DFT results

1. chromium sulfide bromide (Pmmn, orthorhombic), pressurized to 6 GPa: rev-vdW-DF2 lowest optical phonon frequency at Γ (imaginary shown as negative) 81.84 cm-1
2. PbSi7C8 (P3m1): r2SCAN volume per atom 11.2 Å3/atom